ZrAgSi (P-6m2) | DFT (PBEsol) | DOS near EF (about ±0.2 eV) 0.511 states/eV per atom | avg. Fermi velocity vF 2.780 10⁵ m/s | VRH shear modulus G 62.83 GPa | modulus of elasticity (Hill average) 164.2 GPa | elastic modulus C11 237.0 GPa | elastic modulus C12 126.2 GPa
Hf2NbTiN4 (Pmm2) | hybrid DFT (HSE06) (remark: doubtful: it includes the strain energy of another functional's geometry) | ΔEf -1.59 eV/atom
In4Al2PSb5 (P3m1), -3% biaxial strain in the (0001) plane | r2SCANh | calculated smallest valence-to-conduction band gap at the same k-point 0.156 eV
Sr3MgCo2O6 (C2) | MACE-MPA-0 (machine-learned potential) (remark: not the ground state) | VRH shear modulus G 28.47 GPa | modulus of elasticity (Hill average) 76.29 GPa | highest phonon frequency at q = 0 for the cell used in the calculation 571.7 cm^-1 | mixing enthalpy with respect to P3121 SrMgO2 and P3121 SrCoO2 9.704 meV atom⁻¹ | Poisson's ratio from the Hill-averaged bulk and shear moduli 0.340 | longitudinal sound speed in the polycrystalline material 5.149 km s⁻¹
MgHgZn3Se5 (R3m) | DFT (LDA) | ΔEf -0.66 eV/atom
Na5Al2 (R-3m) | DFT (r2SCAN) | ρab (phonon-limited, 300 K) 54.95 uOhm cm | ρph(300 K) along c 42.98 uOhm cm | EPC constant λ 0.519 | average distance an electron travels between collisions at room temperature 5.041 nm
K2TeI4 (I4/mmm) | DFT (PBEsol) | θD^el 105.4 K
Co2CuIn (P4/mmm) | vdW-DF2 | net magnetization 0.66 μ_B/atom
LuAsS2 (Cm) | DFT (PBEsol) | ΔEf -1.25 eV/atom
SrCaPb2TeS3 (Pm) | hybrid DFT (HSE06) | cell parameter a 7.462 angstrom | unit-cell parameter b 4.296 angstrom | unit-cell edge length c 7.563 angstrom | density 5.539 g/cm^3 | average nearest-neighbor distance 2.886 angstrom | conventional unit-cell parameter β 108.7 degrees
CsI2 (C2/m) | DFT (r2SCAN) | mean atomic volume 55.7 Å³ per atom
LiScNiSi (F-43m), +1.2% biaxial strain in the (001) plane | DFT (PBEsol) | strain energy per atom 2.420 meV atom⁻¹ | average in-plane stress (tensile positive) 2.569 GPa